| Crystal | Case | Theory | Remark | Result |
|---|---|---|---|---|
| diffusion of subsurface O toward the Al-terminated NiAl(100) surface | areal density 1.5 O atoms/nm², from the strongest binding site no more than 2.15 Å below the surface to the strongest one on it | BEEF-vdW + harmonic transition-state theory on rescaled rev-vdW-DF2 geometries and vibrations | not checked against measurements; run without spin, though it may be magnetic | log₁₀[k(200 °C)/s⁻¹] 6.6; log₁₀[k(300 °C)/s⁻¹] 7.8; log₁₀[k(400 °C)/s⁻¹] 8.6 |
| inward diffusion of H at the stepped Rh(211) surface | the most weakly bound atom of an adsorbed layer of 9.9 H atoms/nm² (7 per cell), with the others left on the surface, from its most stable site on the surface to that up to 2.15 Å deep, no tunneling | r2SCAN+rVV10 + harmonic transition-state theory on rescaled rev-vdW-DF2 geometries and vibrations | not checked against measurements; the slab may have a lower magnetic state; the saddle leads to a state with another adatom moved | log₁₀[k(200 °C)/s⁻¹] 4.2; log₁₀[k(300 °C)/s⁻¹] 5.7; log₁₀[k(400 °C)/s⁻¹] 6.8 |
| P2O5-SiO2 glass with an atomic ratio Si:P of 8:1 (model composition Si₃₂P₄O₇₄) | reaction Si-O + H2S → Si-SH + H-O of one molecule with one Si-O bond, scission of a representative 1.62 Å bond, with 4 O around the attacked silicon and 2 Si subtending 141° at the leaving oxygen | transition-state theory on r2SCAN+rVV10 | not checked against measurements; the glass is a bond-switching model; other bonds change too; may be several orders of magnitude too high; no tunnelling or back reaction | log10 of the first-order rate constant in s⁻¹ at 25 °C for a molecule adjacent to the bond -18.1; log10 of the number of reactions per bond per second at 25 °C when equilibrated with the gas at 1 bar -35.4 |
| inward diffusion of N at the Nb(110) surface | 1.6 N atoms/nm², from its most stable site on the surface to that up to 2.15 Å deep | BEEF-vdW + harmonic transition-state theory on rescaled rev-vdW-DF2 geometries and vibrations | the same calculation in rev-vdW-DF2 missed its lab check | log₁₀[k(200 °C)/s⁻¹] -0.1; log₁₀[k(300 °C)/s⁻¹] 2.2; log₁₀[k(400 °C)/s⁻¹] 3.8 |
| inward diffusion of C at the Mo(100) surface | 1.3 C atoms/nm², from its most stable site up to 2.15 Å deep to that 2.15 to 4.3 Å deep | BEEF-vdW + harmonic transition-state theory on rescaled rev-vdW-DF2 geometries and vibrations | the same calculation in rev-vdW-DF2 missed its lab check | log₁₀[k(200 °C)/s⁻¹] -7.8; log₁₀[k(300 °C)/s⁻¹] -4.2; log₁₀[k(400 °C)/s⁻¹] -1.6 |
| H diffusion into the Cu(100) surface | H coverage 10.2 nm⁻² (6 atoms/cell), the most weakly held adatom going from its lowest-energy surface site to its lowest-energy site at depth ≤2.15 Å, the rest remaining adsorbed, no tunneling | r2SCAN+rVV10 + harmonic transition-state theory on rescaled rev-vdW-DF2 geometries and vibrations | not checked against measurements; metastable, as a structure with another adatom moved lies lower; a lower minimum on the outer side makes the barrier from there higher; rough, as the saddle is mainly a motion of other atoms; the saddle leads to a state with another adatom moved | log₁₀[k(200 °C)/s⁻¹] 8.1; log₁₀[k(300 °C)/s⁻¹] 9.0; log₁₀[k(400 °C)/s⁻¹] 9.6 |
| inward diffusion of B at the Al-terminated γ-TiAl(110) surface | indices of the four-atom cell, 1.5 B atoms/nm², from its most stable site up to 2.15 Å deep to that 2.15 to 5 Å deep | rev-vdW-DF2 + harmonic transition-state theory | not checked against measurements; a whole plane shifted sideways, so it may depend on the slab's size | log₁₀[k(200 °C)/s⁻¹] -10.0; log₁₀[k(300 °C)/s⁻¹] -6.0; log₁₀[k(400 °C)/s⁻¹] -3.1 |
| diffusion of subsurface O toward the Si-terminated ZrSi₂(021) surface | axes c < a < b, the most weakly bound atom of an adsorbed layer of 9.8 O atoms/nm² (6 per cell), with the others left on the surface, from its most stable site up to 2.58 Å deep to that on the surface | RPBE + harmonic transition-state theory on rescaled rev-vdW-DF2 geometries and vibrations | not checked against measurements; metastable, as a structure with a displaced host atom lies lower; magnetic, but relaxed without spin | log₁₀[k(200 °C)/s⁻¹] 10.1; log₁₀[k(300 °C)/s⁻¹] 10.6; log₁₀[k(400 °C)/s⁻¹] 11.0 |
| diffusion of H toward the bulk at the Co/Si-terminated CoSi₂(110) surface | H adlayer of 9.9 atoms nm⁻² (8 per cell), least tightly bound atom moving from its most stable site up to 2.15 Å deep into the most stable site between 2.15 and 4.3 Å deep, others staying on the surface, no tunneling | BEEF-vdW + harmonic transition-state theory on rescaled rev-vdW-DF2 geometries and vibrations | not checked against measurements | log₁₀[k(200 °C)/s⁻¹] 10.3; log₁₀[k(300 °C)/s⁻¹] 10.8; log₁₀[k(400 °C)/s⁻¹] 11.1 |
| MgSiO₃ (amorphous) | reaction Mg-O + H2 → Mg-H + H-O of one molecule with one Mg-O bond, for one 2.01 Å bond chosen for a low-energy transition state, attacked Mg bonded to 4 O, leaving O bonded to 1 Si and 3 Mg at 88°, 91° and 122° to that bond | transition-state theory on r2SCAN+rVV10 | not checked against measurements; a learned potential made the glass; other bonds change too; the search is unsure in glasses with a metal; rough, as the saddle's unstable mode wasn't resolved; a higher saddle may lie on the way; no tunnelling or back reaction | log10 of the first-order rate constant in s⁻¹ at 400 °C for a molecule adjacent to the bond 6.4; log10 of the first-order rate constant in s⁻¹ at 900 °C for a molecule adjacent to the bond 9.0 |
| inward diffusion of N at the Si-terminated (021) face of the C49 phase of TiSi₂ | axes a < c < b, the most weakly bound atom of an adsorbed layer of 4.9 N atoms/nm² (4 per cell), with the others left on the surface, from its most stable site on the surface to that up to 2.37 Å deep | RPBE + harmonic transition-state theory on rescaled rev-vdW-DF2 geometries and vibrations | not checked against measurements; the real surface would probably be partly covered by its own adatoms | log₁₀[k(200 °C)/s⁻¹] -2.0; log₁₀[k(300 °C)/s⁻¹] 0.6; log₁₀[k(400 °C)/s⁻¹] 2.4 |
| outward migration of nitrogen at Ru(101̄0) | N coverage 10.1 nm⁻² (7 per cell), least strongly bound atom, lowest-energy site at depth 2.15–4.3 Å → lowest-energy subsurface site at depth ≤ 2.15 Å, others stay on the surface | BEEF-vdW + harmonic transition-state theory on rescaled rev-vdW-DF2 geometries and vibrations | not checked against measurements; the saddle leads to a state with another adatom moved | log₁₀[k(200 °C)/s⁻¹] 2.7; log₁₀[k(300 °C)/s⁻¹] 4.4; log₁₀[k(400 °C)/s⁻¹] 5.7 |
| amorphous As2Se3 | reaction Se-Se + H2 → Se-H + H-Se of one molecule with one Se-Se bond, at one 2.37 Å bond picked for a low product, with the attacked Se bonded to 1 Se and 1 As, and the leaving Se to 1 Se and 1 As at an angle of 97° to the bond | transition-state theory on r2SCAN+rVV10 | not checked against measurements; a learned potential made the glass; other bonds change too; may be several orders of magnitude too high; no tunnelling or back reaction | log10 of the first-order rate constant in s⁻¹ at 25 °C for a molecule adjacent to the bond -15.1; log10 of the number of reactions per bond per second at 25 °C when equilibrated with the gas at 1 bar -25.0 |
| outward diffusion of N at the Si-terminated NiSi2(111) surface | the most weakly bound atom of an adsorbed layer of 5.9 N atoms/nm² (3 per cell), with the others left on the surface, from its most stable site up to 2.58 Å deep to that on the surface | BEEF-vdW + harmonic transition-state theory on rescaled rev-vdW-DF2 geometries and vibrations | not checked against measurements; the layer reconstructs the surface, and other reconstructions may be lower; a whole plane shifted sideways, so it may depend on the slab's size; the saddle leads to a state with a displaced host atom | log₁₀[k(200 °C)/s⁻¹] 0.4; log₁₀[k(300 °C)/s⁻¹] 2.6; log₁₀[k(400 °C)/s⁻¹] 4.2 |
| amorphous Si₄₄O₆₆ (SiOₓ, x = 1.5) | reaction Si-O + H2 → Si-H + H-O of one molecule with one Si-O bond, one typical 1.63 Å bond, attacked Si coordination: 3 O + 1 Si, leaving O coordination: 2 Si, angle at leaving O: 146° | transition-state theory on r2SCAN+rVV10 | not checked against measurements; the glass is a bond-switching model; may be several orders of magnitude too high; no tunnelling or back reaction | log10 of the first-order rate constant in s⁻¹ at 25 °C for a molecule adjacent to the bond -38.5; log10 of the number of reactions per bond per second at 25 °C when equilibrated with the gas at 1 bar -41.4 |
| inward diffusion of H at the Si-terminated MnP-type RhSi(011) surface | axes b < a < c, the most weakly bound atom of an adsorbed layer of 10.1 H atoms/nm² (8 per cell), with the others left on the surface, from its most stable site on the surface to that up to 2.15 Å deep, no tunneling | RPBE + harmonic transition-state theory on rescaled rev-vdW-DF2 geometries and vibrations | not checked against measurements | log₁₀[k(200 °C)/s⁻¹] 2.0; log₁₀[k(300 °C)/s⁻¹] 3.9; log₁₀[k(400 °C)/s⁻¹] 5.2 |